Calculated properties

HSE06 run on cubic O7Pt2Tl2 (Fd-3m), Pb_Tl center, substituted fraction x = 1/8 finished: calculated largest spacing between adjacent energy levels near the Fermi level = 1.285 eV, calculated HOMO-LUMO energy gap ΔEHL = 0.000 eV
LDA run on AuGa (Pnma), (110) surface, 9.3 Å film (remark: doubtful) finished: density of electronic states g(E) within roughly 0.2 eV on either side of the Fermi level = 0.284 states/eV per atom
r²SCAN run on wolframite-type InVO4 (P2/c), Al substituting for V, 1 in 4 finished: total spin moment ms of the cell = 2 μB, largest local spin magnetic moment μ_spin = 0.699 μB
PBEsol run on (1 0 0) tetragonal C4Ta2TiW surface (I-4m2), film thickness 6.6 Å finished: work function = 3.70 eV
r²SCAN run on (0 1 0) triclinic Mo2Ta3W2 surface (P-1), film thickness 11.9 Å finished: ⟨dNN⟩ = 2.664 Å, slab thickness between the outermost nuclei = 10.69 Å, shortest interatomic contact = 2.578 Å
r²SCAN run on YbAgIn2 (Cmcm) finished: VRH shear modulus G = 31.49 GPa, VRH Young's modulus = 80.50 GPa, νH = 0.278, longitudinal wave velocity of the polycrystalline aggregate = 3.373 km s⁻¹, isotropic aggregate VS = 1.870 km s⁻¹, elastic Debye temperature θD = 216.4 K
HSE06 run on FeAl3Si2 (I4cm), Co substituting for Fe, 1 in 4 finished: density of electronic states g(E) within roughly 0.4 eV on either side of the Fermi level = 0.178 states/eV per atom
r²SCAN+D3(BJ) run on triclinic BaN3W (P1), C_N center (site 6 of 6), with 8.33% carbon finished: total spin moment ms of the cell = 1 μB, largest local spin magnetic moment μ_spin = 0.136 μB